DFT results

r²SCAN predicts that WHf2SiO8 (Pm) (at 3 GPa) has a mean atomic volume of 11 Å³ per atom.
PBE+D3(BJ) predicts that trigonal NbMoS2Se2 (#156) ((0001) biaxial strain, ε = -2.4%) has a mean atomic volume of 18 Å³ per atom.
DFT-LDA gives cubic Ca3CTe (#221) a mean atomic volume of 23 Å³ per atom.
r²SCAN predicts that orthorhombic Ti3Mo5N8 (#25) has a mean atomic volume of 10 Å³ per atom.